First-principles data

crystal; symmetry; system; method; remark; result
gas-phase reaction AsEt3 → AsHEt2 + C2H4; -; -; ωB97M-V//PBE0-D3(BJ); not checked against measurements; "heat of reaction at 298 K (ΔH, negative if exothermic) 109.3 kJ mol⁻¹; ΔGr at 298 K and 1 bar 61 kJ mol⁻¹; ΔGr at 500 K and 1 bar 27 kJ mol⁻¹; ΔGr at 700 K and 1 bar -7 kJ mol⁻¹"
wurtzite GaN with Ge on 12.5% of the cation sites and compensating vacancies on 4.17% of the cation sites; -; stress-free, one quasi-random Ga40Ge6N48 cell; r2SCAN+rVV10; -; "cell volume normalized per cation site 22.49 Å3; ratio of the c to the a lattice parameter 1.626; average internal cell parameter u, in units of c 0.3772"
the gas-phase ion-pair formation e⁻ + PCl2(NHMe) → PCl(NHMe)⁺ + Cl⁻ + e⁻; -; -; CCSD(T)//ωB97X-D3(BJ); not checked against measurements; thermochemical onset at 0 K 6.79 eV
third transition state in the aqueous cleavage of the Si-N bond of Si(NH2)3-NH2 (a cluster model of silicon nitride) by two HF; -; "3 further explicit waters, etchant at 1 mol/L, its parts already together, associative path; at this point: Si-N breaks"; B3LYP-D4/C-PCM; -; "Si–N(leaving group) distance 3.053 Å; magnitude of the imaginary frequency ν‡ 97 cm^-1"
amorphous-phase Ga2O3; -; Ga atom (bonded to 5 O at 1.87 to 2.02 Å), defect-free, quenched sample 3; LAK on r2SCAN geometries; "such values missed their lab check; a learned potential made the glass"; ⁷¹Ga quadrupolar coupling constant C_Q 6.1 MHz
amorphous HfO2 with 6.7 OH per nm²; -; WF6 adsorbed, 1.19 nm² cell; transition-state theory on HSE06-D3(BJ)//r2SCAN+rVV10; "not checked against measurements; includes a rearrangement of the surface; one patch of a glass that a learned potential made"; "Arrhenius parameter Ea of molecular desorption at 250 °C 2.22 eV; decadic logarithm of the molecular desorption rate constant in s⁻¹ at 150 °C -9.0; decadic logarithm of the molecular desorption rate constant in s⁻¹ at 250 °C -4.0; decadic logarithm of the molecular desorption rate constant in s⁻¹ at 350 °C -0.5; decadic logarithm of the molecular desorption rate constant in s⁻¹ at 450 °C 1.9"
bare (110) face of tungsten; -; "isopropoxodimethylaluminium adsorbed on a full inhibitor layer of bis(dimethylamino)dimethylsilane (bound by SiMe2(NMe2)2 → SiC4H12N* + C2H6N*; 1.3 per nm²), less one molecule per cell,, 1.48 nm² cell, gas at 10 Pa"; transition-state theory on optB88-vdW//r2SCAN+rVV10; "not checked against measurements; with estimated vibrations"; log₁₀ of the equilibrium fractional surface coverage of the undissociated molecule at 250 °C, reactions excluded 0.0
amorphous InGaZnO4 cooled from the melt at 270 K/ps; -; Ga atom (bonded to 4 O at 1.80 to 1.91 Å) (the lower in coupling of 2 such), defect-free, quenched sample 1; r2SCAN meta-GGA; "such values missed their lab check; a learned potential made the glass; the sign means little, as η is near 1"; "⁷¹Ga quadrupolar coupling constant C_Q -17.7 MHz; η (EFG) 0.95"
C_i near the SiO2/4H-SiC(11-20) interface; -; 0.9 Å into the amorphous SiO2 from interface 1, bonded to 1 C + 1 O at charge +2, bonded to 1 O at charge -2; HSE06 hybrid DFT; "one site in one model; the defect moves or rebonds away from this site; its depth differs with its charge"; "net magnetic moment (spin only) in charge state -2 0.00 μ_B; shortest bond distance from the C atom, to a neighbouring O, charge state -2 1.124 Å; atomic charge of C in the intrinsic atomic orbital basis, charge state -2 0.21 e"
alpha-quartz GeO2; P3_121, trigonal; boron interstitial (B_i), in the growth that favours it most, with chemical potentials relative to the elements of -2.39 eV for B; r2SCAN with HSE06 band edges; "a lower state may be missing; an unsure finite-size correction; not checked against measurements"; defect formation energy ΔHD,q (q = +3, EF = EV) -5.85 eV
densified form of amorphous SiO2; -; one HCl molecule, at one cell's lowest site, centred 2.78 Å from the nearest atom of the undisturbed glass, closest contact H to O 1.84 Å, at rest; r2SCAN+rVV10; "the glass is a bond-switching model; for the intact gas, which may also react with the glass"; "overall charge on the molecule by Bader partitioning 0.00 e; molecular bond length d 1.291 Å; displacement of the most displaced atom of the amorphous host 0.14 Å; strain energy of the glass network 0.12 eV"
monoclinic ZrO2; -; pair made of an oxygen vacancy defect and zirconium-site magnesium (Vac_O–Mg_Zr), charge 0, on the O site with 3 Zr at 2.05 to 2.16 Å; r2SCAN meta-GGA; such values missed their lab check; "initial-state O 1s core-level shift (CLS, binding-energy scale) from pristine bulk for one atom in the shell 3.2 Å from the defect center, higher in value of the shell's 2 site classes 0.08 eV; initial-state O 1s BE shift vs. pristine bulk (one atom, 3.4 Å from defect center) 0.15 eV; O 1s binding energy shift from the defect-free crystal in the initial-state approximation, for one atom 3.5 Å from the defect centre (lower value of 2 site types at this distance) 0.01 eV; initial-state O 1s core-level shift (CLS, binding-energy scale) from pristine bulk for one atom in the shell 3.5 Å from the defect center, higher in value of the shell's 2 site classes 0.31 eV; initial-state O 1s BE shift vs. pristine bulk (one atom, 3.6 Å from defect center) 0.17 eV; initial-state O 1s BE shift vs. pristine bulk (one atom, 3.7 Å from defect center) 0.09 eV"